Calculated properties

PBE0-D3(BJ) run on gaseous WO(OEt)4 finished: dipole moment = 2.32 D, HOMO energy = -7.92 eV, calculated HOMO-LUMO gap = 6.04 eV, zero-point energy = 749.9 kJ/mol, standard entropy at 298 K = 608 J/(mol K), harmonic wavenumber of the strongest infrared band = 1132 cm-1
scalar-relativistic r2SCAN run on an isolated pair of neutral Ne and Ge atoms, lowest electronic state found, positive if the Ge end is positive finished: dipole moment (1 Å apart) = -4.11 D, dipole moment (1.1 Å apart) = -4.02 D, dipole moment (1.2 Å apart) = -3.87 D, dipole moment (1.3 Å apart) = -3.64 D, dipole moment (1.4 Å apart) = -3.35 D, dipole moment (1.5 Å apart) = -3.03 D